Calculated properties

We ran r2SCAN+rVV10 on a two-dimensional crystal of Sb3Se4 (space group #166) (1 layer) and found that its average DOS within approximately ±0.2 eV of the Fermi level is 0.379 states/eV per atom.
We ran HSE06 on the (110) Sc2RuPd surface (space group #123) (6.8 Å film) and found that its average DOS within approximately ±0.2 eV of the Fermi level is 0.470 states/eV per atom.
We ran PBEsol on the (110) Heusler ScPt2In surface (11.5 Å film) (remark: doubtful) and found that its average DOS within approximately ±0.2 eV of the Fermi level is 0.466 states/eV per atom.
We ran PBEsol on the (100) BaPd2GeAs surface (space group #139) (6.6 Å film) (remark: doubtful) and found that its average DOS within approximately ±0.2 eV of the Fermi level is 0.603 states/eV per atom.
When SrMg2InSn (space group #107) is calculated with HISS, the average DOS within approximately ±0.2 eV of the Fermi level is 0.203 states/eV per atom.
When the (100) ScMnPt2 surface (space group #139) (6.1 Å film) is calculated with vdW-DF, the average DOS within approximately ±0.2 eV of the Fermi level is 0.642 states/eV per atom, the spin polarization around the Fermi energy is -22.13 % and the maximum local spin moment is 4.345 μB.
We ran HSE06 on the (110) MgTiCuIn surface (space group #99) (4.3 Å film) and found that its average DOS within approximately ±0.2 eV of the Fermi level is 0.613 states/eV per atom.
When a thin film exposing the (110) face of WIr2Al (about 10 Å thick, with Ni for the outermost Al) is calculated with r²SCAN, the average DOS within approximately ±0.2 eV of the Fermi level is 0.715 states/eV per atom.